Calculated properties

unmodified α-Al2O3(0001) surface, top Al atom (originally bonded to 3 O) carrying 1 HCOO (the surface has 1 H on its O atoms), 1.37 nm² cell by r2SCAN+rVV10 → Bader charge of the Al atom 2.58 e, total Bader charge of the ligands -0.88 e, outward displacement of the Al atom 0.64 Å, length of the Al atom's shortest bond to the surface 1.68 Å, number of the Al atom's remaining bonds to the surface 3
α-AlF3(01-12) at its fivefold site, top Al atom (originally bonded to 5 F) carrying 1 TMEDA (TMEDA = tetramethylethylenediamine), 1.92 nm² cell by r2SCAN+rVV10 → Bader charge of the Al atom 2.64 e, total Bader charge of the ligands 0.14 e, outward displacement of the Al atom 0.40 Å, length of the Al atom's shortest bond to the surface 1.75 Å, number of the Al atom's remaining bonds to the surface 5
amorphous-phase AlOF, top Al atom (originally bonded to 4 F and 2 O) carrying 3 OCH3 (the surface has 3 F fewer), in a rebuilt form of the surface, 1.39 nm² cell by r2SCAN+rVV10 (remark: one site of one small amorphous model) → Bader charge of the Al atom 2.61 e, total Bader charge of the ligands -2.58 e, outward displacement of the Al atom 0.03 Å, length of the Al atom's shortest bond to the surface 1.83 Å, number of the Al atom's remaining bonds to the surface 3